Calculated properties

formula  method  Pt-P distance to the leaving ligand in the reactant [Å]  total Wiberg-Mayer bond order to the leaving ligand  relaxed force constant of the bond that breaks [N/m]  Bader charge on the leaving ligand in the reactant [e]  electronic dissociation energy to unrelaxed fragments [kJ/mol]
gas-phase reaction Pt(PF3)4 → Pt(PF3)3 + PF3  PBE0-D3(BJ)  2.226  0.57  206  0.12  191